Task: estimate the hybrid DFT (HSE06) result for Al-site Zr in GaAl3P4 (space group P-43m, No. 215) (atomically ordered alloy).
Answer: minimum Zr–P interatomic distance in charge state 0 2.52 Å and off-center displacement of Zr (charge state 0) 0.02 Å